Q: What does r²SCAN give for an ordered alloy with Bi on 1 of 16 Si sites in Si (space group Fd-3m) (neutral Si15Bi cell of symmetry F-43m, in tension along [111], other stresses relaxed)?
A: The volume strain εV in tension at ε = 15% is 10.5 %, the volume strain εV in tension at ε = 16% is 11.4 %, the volume strain εV in tension at ε = 17.5% is 12.7 % and the volume strain εV in tension at ε = 20% is 15.2 %.